Computed values

At the PBEsol level, the (11-20) surface of BiPd (space group P63/mmc) (10.7 Å film) shows a work function of 4.36 eV.
At the r2SCAN level, the (1 1 1) face of fcc Co (8.1 Å film) shows a work function of 5.11 eV. Experiment gives Co (fcc, Fm-3m) a work function of 5 eV.
According to r2SCAN, the (0 1 0) face of orthorhombic ordered W₀.₅Mo₀.₅ (space group Imma) (8.9 Å film) has a work function of 4.75 eV.
According to WC, the (1 0 0) face of tetragonal Ge1 Mn1 Sn1 (space group P4/nmm) (4.3 Å film) (remark: not the ground state) has a work function of 4.16 eV.
According to PBE, the (0 0 1) face of tetragonal Li1 Ni1 O2 (space group I4₁/amd) (8.3 Å film) has a work function of 4.90 eV.
According to revPBE, the (0001) face of C40 TaSi₂ (space group P6₄22) (10.9 Å film) has a work function of 4.05 eV. As measured, TaSi2 (P6222) has a work function of 4.71 eV (298 K).
At the r2SCAN level, the (110) surface of AgCuAl2 (space group P4mm) (6.0 Å film) shows a work function of 4.38 eV.
According to PBEsol, the (101) surface of Hf2Ge (space group I4/mcm) (4.1 Å film) has a work function of 3.83 eV.